compound & symmetry & case & theory & remark & formation energy with Fermi level in mid gap [eV] \\
\hline
diamond cubic silicon & - & silicon vacancy (VSi), under the most favorable growth conditions for the defect & r²SCAN with HSE06 band edges & In silicon so small a cell misses the pairing of the vacancy's bonds, so +1 comes out stable, which it isn't, and in r2SCAN the levels were 0.4 eV off & 4.10 \\
α-magnesium pyrovanadate & - & interstitial hydrogen atom (H$_\text{i}$), under the most favorable growth conditions for the defect & r²SCAN with HSE06 band edges & - & 0.18 \\
chalcopyrite Ga2AsP & I-42d & O on As's site, in the growth that favours it most & r²SCAN with HSE06 band edges & - & 2.35 \\
calcium diselenite (CaSe$_{2}$O$_{5}$) & Pbca & substitutional yttrium on the calcium site (YCa), under the most favorable growth conditions for the defect & r²SCAN with HSE06 band edges & - & 0.60 \\
cadmium cyanamide (CdCN$_{2}$) & R-3m & cadmium on the nitrogen site (CdN), μ$_{i}$ fixed by the host's decomposition phases & r²SCAN with HSE06 band edges & further charges may be stable & 4.38 \\
ordered Sc$_{0.5}$Al$_{0.5}$N & Pmc2$_{1}$ & nitrogen self-interstitial (N$_\text{i}$), under the most favorable growth conditions for the defect & r²SCAN with HSE06 band edges & - & 2.52 \\
BaIn$_{2}$O$_{4}$ & P2$_{1}$/m & substitutional nickel on the indium site (NiIn), crystallographic site 2e at (0.84, 0.25, 0.89), synthesis conditions most favoring the defect & r²SCAN with HSE06 band edges & - & 0.56 \\
AgAlCdTe$_{3}$ & Cm & substitutional fluorine on the tellurium site (FTe), 2a site (0.5, 0, 0.26), most favorable growth conditions for the defect & r²SCAN+rVV10 with HSE06 band edges & - & 2.26 \\
AgInSeTe & Cc & interstitial hydrogen atom (H$_\text{i}$), under the most favorable growth conditions for the defect & r²SCAN+rVV10 with HSE06 band edges & further charges may be stable & 1.44 \\
Ca$_{3}$SnTe$_{4}$ & P4/mmm & missing calcium atom (VCa), 1a site (0, 0, 0), most favorable growth conditions for the defect & r²SCAN+rVV10 with HSE06 band edges & - & -0.44 \\
zinc-blende aluminum nitride & - & missing nitrogen atom (VN), under the most favorable growth conditions for the defect & r²SCAN with HSE06 band edges & - & 1.15 \\
CuAu-ordered In$_{0.5}$Al$_{0.5}$As & P-4m2 & missing indium atom (VIn), under the most favorable growth conditions for the defect & r²SCAN+rVV10 with HSE06 band edges & - & 2.74 \\
Ca2PdO4 & Pbam & N on O's site, site 4g at 0.21 0.05 0, in equilibrium with the phases into which the crystal would decompose & r²SCAN with HSE06 band edges & - & 3.96 \\
B$_{3}$Ca$_{5}$FO$_{9}$ & Cm & interstitial hydrogen atom (H$_\text{i}$), under the most favorable growth conditions for the defect & r²SCAN with HSE06 band edges & - & 1.54 \\
1T-hafnium disulfide & - & substitutional chlorine on the sulfur site (ClS), under the most favorable growth conditions for the defect & r²SCAN+rVV10 with HSE06 band edges & - & -0.47 \\
NaLiB2N2H10 & P-1 & S on N's site, site 2i at 0.11 0.76 0.14, in equilibrium with the phases into which the crystal would decompose & r²SCAN with HSE06 band edges & - & 2.59 \\
As$_{2}$CuGa$_{3}$Te$_{2}$ & P-4m2 & missing tellurium atom (VTe), under the most favorable growth conditions for the defect & r²SCAN+rVV10 with HSE06 band edges & further charges may be stable & 2.09 \\
BaGa$_{2}$Se$_{4}$ & Cccm & substitutional erbium on the barium site (ErBa), under the most favorable growth conditions for the defect & r²SCAN+rVV10 with HSE06 band edges & - & 0.81 \\
ZrOTe & P4/nmm & O vacancy, in the growth that favours it most & r²SCAN+rVV10 with HSE06 band edges & further charges may be stable & 0.26 \\
zirconium trisulfide (ZrS$_{3}$) & P2$_{1}$/m & substitutional arsenic on the sulfur site (AsS), crystallographic site 2e at (0.03, 0.25, 0.83), synthesis conditions most favoring the defect & r²SCAN+rVV10 with HSE06 band edges & - & 1.40 \\
GaN$_{4}$PZn$_{2}$ & I-4 & missing nitrogen atom (VN), μ$_{i}$ fixed by the host's decomposition phases & r²SCAN with HSE06 band edges & further charges may be stable & 2.30 \\
spurrite (CCa$_{5}$O$_{11}$Si$_{2}$) & - & substitutional lithium on the calcium site (LiCa), crystallographic site 4e at (0.33, 0.01, 0.13), synthesis conditions most favoring the defect & r²SCAN with HSE06 band edges & further charges may be stable & -0.36 \\
Pt$_{2}$S$_{6}$Sn & C2/m & sulfur self-interstitial (S$_\text{i}$), under the most favorable growth conditions for the defect & r²SCAN+rVV10 with HSE06 band edges & further charges may be stable & 1.26 \\
ordered Ge$_{0.3125}$Si$_{0.6875}$ & P1 & substitutional phosphorus on the germanium site (PGe), 1a site (0.0, 0.87, 0.37), most favorable growth conditions for the defect & r²SCAN with HSE06 band edges & further charges may be stable & 0.44 \\